Simulation summary

Q: What does r2SCAN+rVV10 give for a C atom (in C2H6N; bonded to 3 H and N; one of 2 alike) of reacted Mo(NMe2)4 (split into C6H18MoN3 (on O) and C2H6N (on Si)) on dehydrated amorphous SiO2 with strained, exposed Si sites and 1.4 free OH/nm² (coverage 0.69 per nm²) (remark: one small patch, and a learned potential made the glass; the surface is metastable, as it has a lower form; other products may be lower)?
A: The length of the shortest carbon–hydrogen bond is 1.09 Å, the distance from C to its farthest bonded H neighbor is 1.10 Å, the d_C-N is 1.45 Å and the vertical distance above the highest heavy atom of the adsorbate-free surface is 0.9 Å.

Q: What does r2SCAN+rVV10 give for a C atom (in C6H18N3Zr; bonded to 3 H and N; C-N 1.47 Å; one of 5 alike) of reacted Zr(NMe2)4 (split into C6H18N3Zr (on O and Zr) and C2H6N (on Zr)) on clean monoclinic ZrO2(-111) slab (coverage 0.75 per nm²) (remark: other products may be lower)?
A: The length of the shortest carbon–hydrogen bond is 1.09 Å, the distance from C to its farthest bonded H neighbor is 1.10 Å and the vertical distance above the highest heavy atom of the adsorbate-free surface is 2.2 Å.

Q: What does r2SCAN+rVV10 give for a C atom (bonded to 3 H and In, and to Hf of the surface) of intact adsorbed InMe3 on clean monoclinic HfO2(-111) slab (coverage 0.76 per nm²)?
A: The length of the shortest carbon–hydrogen bond is 1.09 Å, the distance from C to its farthest bonded H neighbor is 1.10 Å, the d_C-In is 2.31 Å, the C–Hf(surf) bond length is 2.63 Å and the vertical distance above the highest heavy atom of the adsorbate-free surface is 1.7 Å.

Task: estimate the r2SCAN+rVV10 result for a C atom (in C6H13S; bonded to 2 H and 2 C; one of 4 alike) of reacted HexSH (split into C6H13S (on Ru) and H (on Ru)) on bare Ru(0001) surface (coverage 0.99 per nm²) (remark: other products may be lower).
Answer: length of the shortest carbon–hydrogen bond 1.10 Å, distance from C to its farthest bonded H neighbor 1.11 Å, interatomic distance between bonded C atoms 1.52 Å and vertical distance above the highest heavy atom of the adsorbate-free surface 3.3 Å